Calculated properties

When Ti substituting for Zr (13-fold site) in Fe2Zr3Si4 [C2/m] (1 in 9) is calculated with DFT-HSE06, the DOS near EF (about ±0.4 eV) is 0.347 states/eV per atom.